DFT results

formula & symmetry & case & theory & remark & result \\
\hline
Mg5SeTe4 & No. 119 & fixed Mg5STe4 cell & LDA & - & calculated Eg 2.13 eV \\
SrCu2Ga & No. 12 & - & PBEsol & - & cell parameter a 7.308 angstrom; cell parameter along the b axis 4.219 angstrom; unit-cell parameter c 5.785 angstrom; density 5.831 g cm⁻³; average distance from each atom to its closest neighbor 2.589 angstrom; β (conventional cell) 114.7 ° \\
ZrSe & P4/nmm & - & PET-OMat-S (machine-learned potential) & - & cell volume per atom 21.0 Å3/atom \\
PbHg4Se2Te3 & I-4m2 & - & rev-vdW-DF2 & - & ΔHf -0.07 eV/atom \\
half-Heusler TaIrGe & - & (110) biaxial strain, ε = +1% & SCAN+rVV10 & - & ΔE vs. the undeformed cell 4.079 meV per atom; average in-plane stress (tensile positive) 3.754 GPa \\
TiPdTe4 & P-3m1 & - & PBEsol+SOC & doubtful: the average over energy may be far from the value at the Fermi level itself, and can even change the other way & density of states N(E) averaged over approximately EF ± 0.2 eV 0.657 states/eV per atom \\
MgLaNO & No. 26 & - & PBEsol & - & conduction-band effective mass 0.35 mₑ \\
MgHgS2 & No. 115 & -1% [100] uniaxial strain & r2SCAN & - & ΔE vs. the undeformed cell 0.396 meV per atom; uniaxial normal stress (compression negative) -0.503 GPa \\